Simulation summary

DFT (r2SCAN) run on a-InGaZnO4 obtained at a quenching rate of 3 K ps⁻¹, Zn atom (bonded to 4 O; 2.56 Å from the defect) at interstitial H (charge -1; as a hydroxyl; nearest metals In at 2.5 Å, Zn at 2.6 Å, In at 2.6 Å, Ga at 2.8 Å and Zn at 2.8 Å) (remark: such values missed their lab check; a learned potential made the glass; it may ionize in a larger cell; metals trap two of the electrons, and in HSE06 such forms are almost never as stable as charge +1) finished: C_Q (e²qQ/h) of ⁶⁷Zn = -12.8 MHz, EFG asymmetry parameter η = 0.59